DFT results

Ca4 Ir1 O6 in R-3c, F-for-O substitution, 1 of 24 replaced / DFT-PBEsol / substitutional energy -0.84 eV
In1 Pd3 in Pm-3m, (311) surface plane, 3.6 Å slab / vdW-DF-C09 (remark: doubtful: it includes the strain energy of another functional's geometry) / surface formation energy 1.94 J/m²
Co9 Ir2 Ru1 in P-6m2 / hybrid DFT (HSE06) (remark: doubtful: the cells may be in different spin or electronic states, so their differences needn't come from the stated change) / electronic density of states near the Fermi level (within about 0.4 eV) 0.409 states/eV per atom / spin polarization P close to the Fermi level -12.70 %
C3 Ga2 Hf5 in C2/m / TM / electronic density of states near the Fermi level (within about 0.4 eV) 0.270 states/eV per atom
Ca1 N1 Rh1 in P42/mmc, neutral N vacancy, 24-atom supercell, referenced to the pure elements / hybrid DFT (HSE06) (remark: doubtful: it includes the strain energy of another functional's geometry) / defect formation enthalpy ΔHf 3.10 eV
Ba6 N1 Pd1 in C2/m, Pb-for-Pd substitution, with 25% lead / DFT (r2SCAN) / electronic density of states near the Fermi level (within about 0.4 eV) 0.974 states/eV per atom
Ag2GeSeTe2 in Cmc21 / PET-OMAD-S (machine-learned potential) / shear modulus (VRH average) 12.03 GPa / Hill-averaged Young's modulus 33.16 GPa / Poisson's ratio νH in the Hill approximation 0.378 / polycrystalline P-wave velocity 3.179 km/s / transverse acoustic velocity vT in polycrystalline form 1.409 km/s / θD^el 155.1 K
Ag4CuAuN2Te8 in P-4 / DFT-PBEsol / cell volume per atom 25.3 Å³ per atom
Co4 Rh1 Ta1 in F-43m, Cu-for-Co substitution, 1 of 16 replaced / AM05 / electronic density of states near the Fermi level (within about 0.4 eV) 1.351 states/eV per atom / spin polarization P close to the Fermi level -50.78 % / net magnetic moment of the simulation cell (spin only) 19.92 μB / max. atomic spin moment ms 1.298 μB
WMoS2Te2 in P2/m, sheet, 3 layers / HISS (remark: doubtful) / E_vac − E_VBM 4.20 eV
ordered MoS0.5Se1.5 in Pmc21, sheet, 2-layer-thick film / HISS (remark: doubtful) / E_vac − E_VBM 6.19 eV
K2PtCl6-type Rb2HfCl6, neutral interstitial H, 36-atom simulation cell / hybrid DFT (HSE06) / computed max. energy gap near EF 4.435 eV / computed energy of the lowest unoccupied state relative to the highest occupied state 0.616 eV / net magnetic moment of the simulation cell (spin only) 1 μB / max. atomic spin moment ms 0.230 μB
Hg1 I1 Sb1 Te1 in Cm, (010) surface plane, 8.5 Å slab / hybrid DFT (HSE06) / computed direct gap Eg,dir 1.637 eV
Ag1 Al1 Se1 Te1 in I212121 / B1WC / cell volume per atom 26.7 Å³ per atom
Au1 Ta1, (101) film, ≈8-Å-thick layer, film plane {221} in the underlying cubic frame / DFT-PBEsol / length of lattice vector a 2.869 Å / cell length b 8.914 Å / mean distance to the closest neighbouring atom 2.770 Å / distance between the outermost atomic planes 6.760 Å
Mg3 S2 Se5 Zn4 in R3m, neutral Mg vacancy (next to 3 S and 1 Se), 42-atom simulation cell / DFT-PBEsol (remark: doubtful: the moment doesn't fit the electron count, so bands are partly filled on this k-mesh) / net magnetic moment of the simulation cell (spin only) 1.714 μB / max. atomic spin moment ms 0.261 μB
Ir2 Sc4 Si1 in R-3m, (11-20) surface plane, 11.3 Å slab / DFT (r2SCAN) / mean distance to the closest neighbouring atom 2.687 Å / film thickness t from the outermost nuclear positions 9.155 Å / shortest nearest-neighbor distance 2.543 Å
Al2 As4 B1 In1 in R3m, (11-20) surface plane, 3.9 Å slab / HSE12 / computed bandgap energy 2.48 eV
Br3 Ni1 Rb1 in P63/mmc, (10-10) surface plane, 6.3 Å slab / DFT (r2SCAN) (remark: not the ground state) / surface formation energy 0.12 J/m²
ThCr2Si2-type SrCo2Si2, neutral Si vacancy, 25-atom simulation cell / DFT (r2SCAN) / avg. 1NN radial relaxation around the defect (+ outward, − inward) 0.009 Å / maximum host-atom displacement 0.112 Å
Ca1 Mg14 Zr1 in P4/mmm, neutral Zr-on-Mg antisite defect (site 4 of 5), 32-atom simulation cell / DFT-PBEsol / electronic density of states near the Fermi level (within about 0.4 eV) 0.604 states/eV per atom
Ru4Zn2SnGe in P4/mmm / hybrid DFT (HSE06) / electronic density of states near the Fermi level (within about 0.4 eV) 0.708 states/eV per atom
Hf4SnSe9Te in Cm, sheet, 2 layers / DFT (LDA) / computed bandgap energy 0.00 eV
Al5 As7 Ga3 Sb1 in Cm, neutral Al vacancy (site 2 of 5), 32-atom supercell, referenced to the pure elements / r2SCAN+D3(BJ) (remark: doubtful: it includes the strain energy of another functional's geometry) / defect formation enthalpy ΔHf 3.78 eV